Computed values

chalcopyrite ZnSiAs2, +2.4% uniaxial strain along [001]; mBJ; calculated Eg^dir: 2.001 eV [experiment: unstrained ZnSiAs2 (chalcopyrite, I-42d): smallest direct gap = 2.12 eV (300 K, A transition, pseudodirect material)]
VSn3S3Se5 [Pm]; r²SCAN+rVV10; total magnetic moment per atom: 0.08 Bohr magnetons per atom
RhCo2Cu2Al [Imm2]; PET-OMat-S (machine-learned potential); lowest zone-center optical phonon frequency (negative if imaginary): -118.8 cm^-1
MnAl3 [P4_2/mnm], -0.8% biaxial strain in the (001) plane; PBEsol+SOC; electronic density of states near the Fermi level (within about 0.4 eV): 0.403 states/eV per atom; largest local magnetic moment (spin contribution): 0.941 μB; maximum absolute local orbital moment: 0.012 μB